Crystal & Space group & System & Method & Isomeric shift of Sb referred to InSb [mm/s] & Sb Mössbauer quadrupole coupling constant e²qQ [mm/s] & Main component V$_{zz}$ of the EFG tensor at Sb [×10²¹ V/m²] & Electric field gradient asymmetry η at the antimony nucleus \\
\hline
orthorhombic MnAm$_{2}$SbO$_{7}$ & Imma & antimony-121 Mössbauer spectra & r²SCAN & 7.49 & -6.08 & 13.9 & 0.38 \\
monoclinic Pd$_{6}$Cu$_{2}$Sb (palladium copper antimonide) & C2/m & antimony-121 Mössbauer spectra & r²SCAN & 2.08 & 2.09 & -4.77 & 0.08 \\
RbPbSb & P63mc & 121Sb Mössbauer spectrum & r2SCAN+rVV10 & -0.42 & 6.03 & -13.7 & 0.00 \\
tetragonal LaNiPdSnSb & P4/nmm & antimony-121 Mössbauer spectra & r²SCAN & 2.17 & -1.98 & 4.53 & 0.00 \\